{"compound": "GaZnSr", "space_group": "Imm2, No. 44", "method": "PBEsol", "volume [A^3/atom]": 22.7}